{"compound": "HfBe", "space_group": "Cmcm", "method": "DFT (r2SCAN)", "L* (CIELAB colour)": 76, "a* (CIELAB colour)": 0.00, "b* coordinate in CIELAB colour space": 12, "colour coordinate C* (CIELAB)": 12}
{"compound": "La2Ni3Si5", "space_group": "Ibam", "method": "DFT (r2SCAN)", "L* (CIELAB colour)": 75, "a* (CIELAB colour)": 1, "b* coordinate in CIELAB colour space": 1, "colour coordinate C* (CIELAB)": 1}
{"compound": "ZrAt2Cl", "space_group": "Cmcm", "method": "r²SCAN+rVV10", "L* (CIELAB colour)": 50, "a* (CIELAB colour)": 1, "b* coordinate in CIELAB colour space": -15, "colour coordinate C* (CIELAB)": 15}
{"compound": "La3Ge3Cl2", "space_group": "C2/m", "method": "r²SCAN+rVV10", "L* (CIELAB colour)": 67, "a* (CIELAB colour)": 0.00, "b* coordinate in CIELAB colour space": -2, "colour coordinate C* (CIELAB)": 2}
{"compound": "Sc3HfPt4", "space_group": "Pmmm", "method": "DFT (r2SCAN)", "L* (CIELAB colour)": 77, "a* (CIELAB colour)": -4, "b* coordinate in CIELAB colour space": 45, "colour coordinate C* (CIELAB)": 46}
{"compound": "Zr2CuAl", "space_group": "Amm2", "method": "DFT (r2SCAN)", "L* (CIELAB colour)": 75, "a* (CIELAB colour)": -2, "b* coordinate in CIELAB colour space": 8, "colour coordinate C* (CIELAB)": 9}
{"compound": "K3AgSe4", "space_group": "Immm", "method": "r²SCAN+rVV10", "L* (CIELAB colour)": 37, "a* (CIELAB colour)": 12, "b* coordinate in CIELAB colour space": -18, "colour coordinate C* (CIELAB)": 21}
{"compound": "Ti3MoZn", "space_group": "Cmcm", "method": "DFT (r2SCAN)", "L* (CIELAB colour)": 82, "a* (CIELAB colour)": 1, "b* coordinate in CIELAB colour space": 2, "colour coordinate C* (CIELAB)": 2}
{"compound": "Y2Pt3Al4Ge", "space_group": "P-4m2", "method": "DFT (r2SCAN)", "L* (CIELAB colour)": 80, "a* (CIELAB colour)": 0.00, "b* coordinate in CIELAB colour space": 9, "colour coordinate C* (CIELAB)": 9}
{"compound": "Ba4AuZn", "space_group": "P4/mmm", "method": "r²SCAN+rVV10", "L* (CIELAB colour)": 76, "a* (CIELAB colour)": 0.00, "b* coordinate in CIELAB colour space": 8, "colour coordinate C* (CIELAB)": 8}
{"compound": "TiV8", "space_group": "I4/mmm", "method": "DFT (r2SCAN)", "L* (CIELAB colour)": 81, "a* (CIELAB colour)": -1, "b* coordinate in CIELAB colour space": 1, "colour coordinate C* (CIELAB)": 1}
{"compound": "Y2RhGa3", "space_group": "P63/mmc", "method": "DFT (r2SCAN)", "L* (CIELAB colour)": 76, "a* (CIELAB colour)": 1, "b* coordinate in CIELAB colour space": 3, "colour coordinate C* (CIELAB)": 4}
{"compound": "Sc5NiAu4", "space_group": "P4/mmm", "method": "DFT (r2SCAN)", "L* (CIELAB colour)": 64, "a* (CIELAB colour)": 11, "b* coordinate in CIELAB colour space": 4, "colour coordinate C* (CIELAB)": 12}
{"compound": "TiRh4Ga3", "space_group": "P4/mmm", "method": "DFT (r2SCAN)", "L* (CIELAB colour)": 77, "a* (CIELAB colour)": -4, "b* coordinate in CIELAB colour space": 0.00, "colour coordinate C* (CIELAB)": 4}
{"compound": "ZrIrPt2", "space_group": "P4/mmm", "method": "DFT (r2SCAN)", "L* (CIELAB colour)": 77, "a* (CIELAB colour)": 1, "b* coordinate in CIELAB colour space": -7, "colour coordinate C* (CIELAB)": 7}
{"compound": "SrCa2", "space_group": "P-3m1", "method": "DFT (r2SCAN)", "L* (CIELAB colour)": 90, "a* (CIELAB colour)": -3, "b* coordinate in CIELAB colour space": 9, "colour coordinate C* (CIELAB)": 10}